crystal; case; functional; remark; kt² [%]
wurtzite Zn₀.₆₇Mg₀.₃₃O with substitutional Li on 8.33% of cations, charge-compensated by O vacancies on 4.17% of the O sublattice; stress-free, one quasi-random Zn28Mg16Li4O46 cell; LDA; not checked against measurements; 14.4
wz-GaN:Zn,Sn with 12.5% Zn and 12.5% Sn as percentages of all cation sites; stress-free, one quasi-random Ga36Zn6Sn6N48 cell; PBEsol; "not checked against measurements; the gap is narrow, which makes responses unsure"; 2.0
wurtzite-structure AlN with 8.33% of its cation sites occupied by La; (0001) film at -2% biaxial strain, one quasi-random Al44La4N48 cell; r²SCAN; the same calculation in r2SCAN+rVV10 missed its lab check; 3.3
wurtzite-structure ZnO with 25% of its cation sites occupied by Be; (0001) film at -2% biaxial strain, one quasi-random Zn36Be12O48 cell; LDA; "not checked against measurements; linear only in small strains"; 2.7